Simulation summary

Q: What does r²SCAN+rVV10 give for a Ba substitutional on In in zincblende indium antimonide?
A: The nearest-neighbour Ba–Sb distance, charge state +1 is 3.25 Å and the off-center displacement of Ba (charge state +1) is 1.55 Å.